## CuPt-ordered GaAlAs2
MACE-MPA-0 (machine-learned potential) results
remark: without LO-TO splitting
maximum zone-center phonon frequency (no LO-TO splitting): 330 cm^-1